Calculated properties

Formula, Space group, Case, Method, Remark, Surface energy [J/m2]
CSi3 (11-20), "R3m, no. 160", 16.5 Å film, Tersoff (force field), -, 1.22
BFeNi (010), "Ima2, no. 46", 10.0 Å film, DFT-LDA, doubtful: it includes the strain energy of another functional's geometry, 3.47
BiNaS2 (11-20), "R-3m, no. 166", 8.0 Å film, DFT (r2SCAN), doubtful: it includes the strain energy of another functional's geometry, 0.44
ordered In0.5Ga0.5P (100), "Pmn21, no. 31", 8.1 Å film, revTPSS, doubtful: it includes the strain energy of another functional's geometry, 0.51
ordered Sc0.75Al0.25N (010), "C2/m, no. 12", 7.8 Å film, DFT (PBE), -, 2.59
ordered Sn0.5Si0.5O2 (100), "P21, no. 4", 9.3 Å film, DFT (PBEsol), doubtful: it includes the strain energy of another functional's geometry, 0.32
TiGeSi, C2/c, "(001) surface, 10.9 Å film", PET-OMAD-S (machine-learned potential), -, 1.80
O2Ta (110), "I41/amd, no. 141", 7.1 Å film, DFT (PBEsol), -, 2.04